formula  system  method  remark  log10(k_f/s⁻¹) at 200 °C  log10(k_f/s⁻¹) at 300 °C  log10(k_f/s⁻¹) at 400 °C
reaction Ru(CH2CHCH2)(CH2CCH2)(cod)* → Ru(CH2CHCH2)(cod)* + CH2CCH2* on Ru(0001)  cod: 1,5-cyclooctadiene  harmonic transition-state theory on RPBE//rev-vdW-DF2  a bond is so stretched that an adsorbate may be little more than its pieces; the barrier may be far too high, as the path may not begin at the reactant's lowest pose  9.0  9.7  10.2
reaction chd* → cyclo[CH2CHCHCHCHCH]* + H* on Mo(110) precovered with 10.7 H per nm²  1.12 nm² cell, chd: 1,3-cyclohexadiene  harmonic transition-state theory on r2SCAN+rVV10//rev-vdW-DF2  the same calculation in rev-vdW-DF2 missed its lab check on clean surfaces' barriers; may be too fast, as any rise to the separated fragments isn't counted  11.6  11.9  12.0